r2SCAN+rVV10 run on O-site vacancy at the (100)-plane 180° domain wall in Pca2₁ orthorhombic ZrO2, with the tetragonal pattern reversed and the polar layers in register, charge +2, defect at (0.25, 0.75, 0.25) of the non-polar parent's cell, 3-fold O site, one defect per 51 Å² of wall (remark: not checked against measurements; uncorrected for its images' field, which can attract the wall) finished: absolute value of the defect energy difference between the two domains = 0.004 eV
r2SCAN run on ZnGaInO4 [P2/m, no. 10], substitutional Ag impurity at the Ga site, host with row-type Ga–Zn order, defect in charge state q = 0 (remark: such values missed their lab check, which had only other elements) finished: Ga 2p EB(defective) − EB(pristine) in the initial-state picture for an atom 3.1 Å from the defect centre = 0.04 eV, initial-state Zn 2p core-level shift (CLS) in binding energy vs. pristine bulk, mean over 2 atoms 3.1 Å from the defect centre = 0.10 eV, initial-state Ga 2p core-level shift (CLS) in binding energy vs. pristine bulk, mean over 2 atoms 3.4 Å from the defect centre = -0.14 eV, mean Zn 2p BE shift vs. defect-free bulk in the initial-state approximation (2 atoms 3.4 Å from the defect centre, lower-valued of 2 groups at this distance) = -0.09 eV, zinc 2p initial-state chemical shift in binding energy, referenced to the perfect lattice and averaged over the 2 atoms in the higher-valued of 2 distinct sets lying 3.4 Å from the centre of the defect = -0.03 eV, In 3d EB(defective) − EB(pristine) in the initial-state picture for an atom 3.7 Å from the defect centre = 0.08 eV
r2SCAN+rVV10 run on h-BN monolayer, free-standing, with a 21.8° tilt grain boundary of 5- and 7-membered rings with like-atom N-N bonds, and one Au atom, adsorbed from above (remark: this method missed its lab check) finished: out-of-plane position relative to the sheet center plane = 2.42 angstrom
RPBE ΔSCF on r2SCAN+rVV10 geometries run on bare NiAl(110), O atom (bonded to H and C) of intact adsorbed acetic acid, coverage 1.08 per nm² (remark: not checked against measurements; at best metastable, as a reacted form is lower) finished: binding-energy shift ΔEb of the O 1s photoemission peak after adding the work function of the surface without adsorbates, taking O attached to H and C in gas-phase AcOH as zero = -1.84 eV
a mean-field microkinetic model on optB88-vdW//rev-vdW-DF2 (worse than guessing on published processes) run on thermal ALD of Ir on Ir(111) from Ir(Me-amd)(CO)2, then chd, doses: 10 Pa for 2 s then 100 Pa for 10 s, with 5 s purges, Me-amd: N,N'-dimethylacetamidinate, chd: 1,3-cyclohexadiene (remark: this model missed its lab check; the model has no sink for the precursor's carbon, so any that stays limits growth; no growth of Ir, with solid C favoured; that may be false, as this functional puts deposition too far uphill) finished: net growth per cycle (GPC) of Ir at 100 °C = 0.088 atoms/nm²
rev-vdW-DF2 run on cleavage of cyclo[CH(SiI2)CHCHCHCH]* to C5H5* and SiI2* over Si-terminated RhSi(011) (MnP-type cell with b < a < c) (remark: not checked against measurements) finished: energy change of the surface reaction, each species adsorbed on its own = 0.71 eV
ωB97X-D3(BJ) run on gaseous TaHF3, name: trifluorohydridotantalum finished: maximum F–Ta–H valence angle = 122 deg
rev-vdW-DF2 run on (0001)-oriented α-Al2O3 with a hydroxylated surface (15.3 bridging OH sites/nm²), band of the bend of OH bonded to two Al (the highest in wavenumber of 3 such; 3 modes per cell) at the reacting site before the step O-H* + SiMe3(NMe2) → O-SiMe3* + HNMe2, cell area 1.4 nm² (remark: such values missed their lab check in r2SCAN+rVV10) finished: intensity-weighted ⟨ν̃_harm⟩ = 909 1/cm
RPBE//rev-vdW-DF2 run on N2* → 2 N* on F-precovered Mo(110) (10.7 F/nm²), surface cell area 1.12 nm² (remark: not checked against measurements; the layer rearranges into a higher form than its reference, and a lower one may exist; the layer has a lower arrangement that the search missed) finished: energy change of the surface reaction, each species adsorbed on its own = -2.03 eV
TASK run on a-Al2O3/a-InGaZn4O7 interface with a nearby oxygen vacancy, 3.9 Å deep in the a-Al2O3 layer measured from interface 2, bonded to 4 Al (remark: one site in one model; one charge is only metastable; the same calculation in HSE06 missed its lab check) finished: ε(+1/0) − E_VBM, a-InGaZn4O7 = 2.90 eV
HSE06 run on N_O in amorphous In-Ga oxide (In:Ga = 3:1), in place of an O atom that had three In neighbors at 2.06, 2.07 and 2.10 Å, Fermi level at the bottom of the conduction band, with 1/2 N2 and 1/2 O2 as references (remark: a learned potential made the glass; not checked against measurements, and a related check on crystals missed; one site in one model) finished: energy required to form the defect in charge state +1 = 5.03 eV, energy required to form the defect in charge state -1 = 4.92 eV
r2SCAN-D4//ωB97X-D3(BJ) run on reaction B(SH)(g) + e⁻ → B(g) + SH⁺(g) + 2e⁻ (remark: not checked against measurements) finished: 0 K thermochemical limit for the reaction = 14.44 eV